Computed values

The removal of one surface atom as GeBr(g) on mixed H/Br-terminated Ge(110), made from the one-H-per-top-Ge-atom surface by replacing 8.8 H per nm² with Br (1.36 nm² surface cell) was studied in HSE06//r²SCAN+rVV10 (remark: not checked against measurements; a rebuilt layer, which a real surface needn't reach; an upper bound), where its removal energy (at the easiest site found, with any ligands taken from the surface) equals 3.64 eV.